Computed values

V3CP (space group #63), r2SCAN structure, axes a < c < b
functional: PBEsol + Boltzmann transport with a constant mean free path
remark: not checked against measurements
transverse ordinary magnetoresistance Δρ/ρ0 (three-axis mean, B × mean free path = 100 T·nm): 2.0 %
transverse ordinary magnetoresistance Δρ/ρ0 (three-axis mean, B × mean free path = 1000 T·nm): 45 %
longitudinal orbital magnetoresistance Δρ/ρ at Bℓ = 100 T nm, averaged over three axes: 0.92 %
longitudinal orbital magnetoresistance Δρ/ρ at Bℓ = 1000 T nm, averaged over three axes: 20 %

NiPdAs (space group P-62m), r2SCAN structure
functional: r²SCAN + SOC + Boltzmann transport with a constant mean free path
remark: not checked against measurements
transverse ordinary magnetoresistance Δρ/ρ0 (three-axis mean, B × mean free path = 100 T·nm): 2.1 %
transverse ordinary magnetoresistance Δρ/ρ0 (three-axis mean, B × mean free path = 1000 T·nm): 48 %
longitudinal orbital magnetoresistance Δρ/ρ at Bℓ = 100 T nm, averaged over three axes: 0.93 %
longitudinal orbital magnetoresistance Δρ/ρ at Bℓ = 1000 T nm, averaged over three axes: 18 %

gamma-ZrNiH3, r2SCAN structure, axes a < c < b
functional: LAK + Boltzmann transport with a constant mean free path
remark: not checked against measurements
transverse ordinary magnetoresistance Δρ/ρ0 (three-axis mean, B × mean free path = 100 T·nm): 0.58 %
transverse ordinary magnetoresistance Δρ/ρ0 (three-axis mean, B × mean free path = 1000 T·nm): 20 %
longitudinal orbital magnetoresistance Δρ/ρ at Bℓ = 100 T nm, averaged over three axes: 0.16 %
longitudinal orbital magnetoresistance Δρ/ρ at Bℓ = 1000 T nm, averaged over three axes: 5.6 %

Ba2Pd (space group #62), r2SCAN structure, axes b < a < c
functional: PBEsol + Boltzmann transport with a constant mean free path
remark: not checked against measurements
transverse ordinary magnetoresistance Δρ/ρ0 (three-axis mean, B × mean free path = 100 T·nm): 3.3 %
transverse ordinary magnetoresistance Δρ/ρ0 (three-axis mean, B × mean free path = 1000 T·nm): 74 %
longitudinal orbital magnetoresistance Δρ/ρ at Bℓ = 100 T nm, averaged over three axes: 1.4 %
longitudinal orbital magnetoresistance Δρ/ρ at Bℓ = 1000 T nm, averaged over three axes: 20 %

D0c Pt3Al, r2SCAN structure
functional: PBEsol + Boltzmann transport with a constant mean free path
remark: not checked against measurements; the lattice has imaginary phonons at 295 K in one or more functionals
transverse ordinary magnetoresistance Δρ/ρ0 (three-axis mean, B × mean free path = 100 T·nm): 1.4 %
transverse ordinary magnetoresistance Δρ/ρ0 (three-axis mean, B × mean free path = 1000 T·nm): 31 %
longitudinal orbital magnetoresistance Δρ/ρ at Bℓ = 100 T nm, averaged over three axes: 0.74 %
longitudinal orbital magnetoresistance Δρ/ρ at Bℓ = 1000 T nm, averaged over three axes: 18 %

Lu5In3 (space group #193), r2SCAN structure
functional: PBEsol + Boltzmann transport with a constant mean free path
remark: not checked against measurements; a lower, magnetic state may exist
transverse ordinary magnetoresistance Δρ/ρ0 (three-axis mean, B × mean free path = 100 T·nm): 4.4 %
transverse ordinary magnetoresistance Δρ/ρ0 (three-axis mean, B × mean free path = 1000 T·nm): 100 %
longitudinal orbital magnetoresistance Δρ/ρ at Bℓ = 100 T nm, averaged over three axes: 1.8 %
longitudinal orbital magnetoresistance Δρ/ρ at Bℓ = 1000 T nm, averaged over three axes: 27 %

1H-CaAlSi, r2SCAN structure
functional: LAK + Boltzmann transport with a constant mean free path
remark: not checked against measurements
transverse ordinary magnetoresistance Δρ/ρ0 (three-axis mean, B × mean free path = 100 T·nm): 0.38 %
transverse ordinary magnetoresistance Δρ/ρ0 (three-axis mean, B × mean free path = 1000 T·nm): 17 %
longitudinal orbital magnetoresistance Δρ/ρ at Bℓ = 100 T nm, averaged over three axes: 0.22 %
longitudinal orbital magnetoresistance Δρ/ρ at Bℓ = 1000 T nm, averaged over three axes: 12 %

D022-TiGa3, r2SCAN structure
functional: HSE06 + Boltzmann transport with a constant mean free path
remark: not checked against measurements
transverse ordinary magnetoresistance Δρ/ρ0 (three-axis mean, B × mean free path = 100 T·nm): 0.52 %
transverse ordinary magnetoresistance Δρ/ρ0 (three-axis mean, B × mean free path = 1000 T·nm): 22 %
longitudinal orbital magnetoresistance Δρ/ρ at Bℓ = 100 T nm, averaged over three axes: 0.20 %
longitudinal orbital magnetoresistance Δρ/ρ at Bℓ = 1000 T nm, averaged over three axes: 8.7 %

Pt2In3 (space group #164), r2SCAN structure
functional: r²SCAN + SOC + Boltzmann transport with a constant mean free path
remark: not checked against measurements
transverse ordinary magnetoresistance Δρ/ρ0 (three-axis mean, B × mean free path = 100 T·nm): 0.73 %
transverse ordinary magnetoresistance Δρ/ρ0 (three-axis mean, B × mean free path = 1000 T·nm): 24 %
longitudinal orbital magnetoresistance Δρ/ρ at Bℓ = 100 T nm, averaged over three axes: 0.31 %
longitudinal orbital magnetoresistance Δρ/ρ at Bℓ = 1000 T nm, averaged over three axes: 8.5 %

CaPtAs (space group #109), r2SCAN structure
functional: LAK + Boltzmann transport with a constant mean free path
remark: not checked against measurements
transverse ordinary magnetoresistance Δρ/ρ0 (three-axis mean, B × mean free path = 100 T·nm): 3.9 %
transverse ordinary magnetoresistance Δρ/ρ0 (three-axis mean, B × mean free path = 1000 T·nm): 82 %
longitudinal orbital magnetoresistance Δρ/ρ at Bℓ = 100 T nm, averaged over three axes: 1.2 %
longitudinal orbital magnetoresistance Δρ/ρ at Bℓ = 1000 T nm, averaged over three axes: 13 %

TiOsP (space group #189), r2SCAN structure
functional: r²SCAN + Boltzmann transport with a constant mean free path
remark: not checked against measurements
transverse ordinary magnetoresistance Δρ/ρ0 (three-axis mean, B × mean free path = 100 T·nm): 2.2 %
transverse ordinary magnetoresistance Δρ/ρ0 (three-axis mean, B × mean free path = 1000 T·nm): 58 %
longitudinal orbital magnetoresistance Δρ/ρ at Bℓ = 100 T nm, averaged over three axes: 1.1 %
longitudinal orbital magnetoresistance Δρ/ρ at Bℓ = 1000 T nm, averaged over three axes: 27 %

Pt2Sn3 (space group P63/mmc), r2SCAN structure
functional: LAK + Boltzmann transport with a constant mean free path
remark: not checked against measurements
transverse ordinary magnetoresistance Δρ/ρ0 (three-axis mean, B × mean free path = 100 T·nm): 1.4 %
transverse ordinary magnetoresistance Δρ/ρ0 (three-axis mean, B × mean free path = 1000 T·nm): 40 %
longitudinal orbital magnetoresistance Δρ/ρ at Bℓ = 100 T nm, averaged over three axes: 0.53 %
longitudinal orbital magnetoresistance Δρ/ρ at Bℓ = 1000 T nm, averaged over three axes: 8.3 %